DFT results

Task: estimate the LAK result for ScInN₂ (P4/mmm) (+0.5% axial strain in the [110] direction).
Answer: theoretical direct band gap 1.532 eV

Task: estimate the HSE06@PBE result for B₃AlP₄ (P-4m2).
Answer: theoretical direct band gap 1.325 eV

Q: What does PBEsol give for BaFCl (P4/nmm) (-1.5% biaxial strain in the (100) plane)?
A: The theoretical direct band gap is 5.208 eV.

Task: estimate the GLLB-SC result for PbSnBr₄ (P4/nmm).
Answer: theoretical direct band gap 3.265 eV